ordered Ta$_{0.5}$Nb$_{0.5}$As$_{1.75}$P$_{0.25}$ [P1, no. 1]; HISS; volume 17.4 Å³ per atom
PdAu$_{4}$Al [Amm2, no. 38]; DFT (PBEsol); volume 16.1 Å³ per atom
Sn3GeSe4 [P4/mmm]; PET-OMAD-S (machine-learned potential); volume 25.2 Å³ per atom
ordered Cd$_{0.8}$Hg$_{0.2}$S$_{0.8}$Se$_{0.2}$ [R3m, no. 160]; hybrid DFT (HSE06); volume 26.3 Å³ per atom
Hf2VC3 [I4/mmm]; PET-OMAD-S (machine-learned potential); volume 11.2 Å³ per atom
Ca$_{3}$Mg$_{2}$AgTl$_{6}$Al$_{3}$ [F222, no. 22]; DFT (r2SCAN); volume 25.2 Å³ per atom
Au3Zn7Cu [Cm]; PET-OMat-S (machine-learned potential); volume 15.2 Å³ per atom
Cd3Mg2S4Se [Imm2]; SevenNet-l3i5 (machine-learned potential); volume 20.4 Å³ per atom
Li$_{2}$LaSbO$_{4}$ [Imma, no. 74]; hybrid DFT (HSE06); volume 13.8 Å³ per atom
Au$_{8}$Ag [I4/mmm, no. 139]; EAM (force field); volume 16.9 Å³ per atom
Pd$_{5}$Se [P$\bar{1}$, no. 2]; PET-OMat-S (machine-learned potential); volume 15.7 Å³ per atom
ordered ScRu$_{2}$Ga$_{0.5}$Al$_{0.25}$In$_{0.25}$ [I4/mmm, no. 139]; DFT (r2SCAN); volume 15.3 Å³ per atom